* the aqueous equilibrium [TaO(OH)3(H2O)2] + C3H6O3 ⇌ [Ta(C3H4O3)(OH)3(H2O)] + 2 H2O, ligand, in any protonation state: L-lactate: PBE0-D3(BJ)/SMD//B3LYP-D4 with no outer waters (remark: not checked against measurements, and ωB97M-V/SMD's mean absolute error on binding constants is 8.1 log units) log K value for the reaction at 25 °C 10.3
* hydrogenated amorphous silicon carbonitride (a-SiCN:H, 21 at.% H, Si$_{46}$N$_{32}$C$_{26}$H$_{28}$ cell), reaction Si-C + HF → Si-F + H-C of one molecule with one Si-C bond, site selected for a low-lying product state, Si–C distance 1.91 Å, first shell of 2 N and 2 C for the attacked Si, 1 H and 3 Si for the leaving C, Si–C–neighbor angles 84°, 114°, 122°: rev-vdW-DF2 on r2SCAN+rVV10 geometries (remark: the same calculation in r2SCAN+rVV10 missed its lab check on reaction energies; the glass is a bond-switching model; this glass's gap and easiest reactions may be those of defects) energy change on reaction, starting from the free gas and the gas-free glass (negative when favoured) -2.10 eV
* H adsorbed on clean Si(100)-p(2×2) with tilted dimers, 10.2 atoms/nm², lateral cell area of 1.18 nm²: r2SCAN+rVV10 (remark: a rebuilt layer, which a real surface needn't reach; from a provisional projection) ⟨ICOHP⟩ of intact Si–Si back bonds, before modification, surface Si sites taking up 1 added H -5.59 eV, mean ICOHP of the intact Si–Si back bonds after modification, for surface Si bonded to 1 added H -5.37 eV
* wurtzite cadmium(II) selenide (P6$_{3}$mc, no. 186), point defect Ni$_{\mathrm{i}}$: DD-RSH-CAM (remark: a lower state may be missing; this method missed its lab check on levels) no-phonon line energy for hole trapping by the defect in charge state +1 1.59 eV
* amorphous 1:3:6 indium-gallium-zinc oxide, O atom (bonded to 1 In, 1 Ga and 1 Zn; 3.16 Å from the defect) at an O vacancy (charge 0; the missing O was bonded to 4 Zn; nearest metals Zn at 1.6 Å, Zn at 1.7 Å, Zn at 1.8 Å, Zn at 1.9 Å and Zn at 2.7 Å): r2SCAN (remark: not checked against measurements; a learned potential made the glass; with the core hole its sign may differ) initial-state O 1s core-level shift (CLS) from the mean O binding energy in the defect-free film -0.18 eV, defect-induced initial-state shift in the O 1s binding energy of the same atom 0.06 eV
* tricarbonyl(1,3-cyclohexadiene)ruthenium adsorbed on TiN(111), with a full layer of O in the places of the next N, coverage 1.08 per nm², intact: r2SCAN+rVV10 (remark: an idealized termination) shortest nonbonded H···Ti distance between adsorbate H and surface Ti 3.18 angstrom, largest Δr(Ru–C) upon adsorption 0.013 angstrom
* quartz (silicon(IV) oxide) (P3$_{2}$21, no. 154), point defect Pd$_{\mathrm{Si}}$, net magnetization 2 μB (q = 0), 1 μB (q = -1), metastable geometry for q = 0: r2SCAN (remark: a lower state was found; such barriers missed their lab check, and real ones can be far lower) classical hole-capture energy barrier from the crossing of the configuration-coordinate curves, initial charge -1 0.73 eV, Marcus barrier for valence-band hole capture by the -1 charge state 0.44 eV
* orthorhombic antipolar ZrO$_{2}$ (space group No. 61, Pbca) containing germanium on 6.25% of its cation sites, polar-phase (001) in-plane lattice, ε$_{∥}$ = 0%, this phase in its lowest-energy epitaxial orientation, single quasirandom Zr$_{30}$Ge$_{2}$O$_{64}$ supercell: r2SCAN (remark: not checked against measurements) energy above the polar Pca2_1 film 31.6 meV per formula unit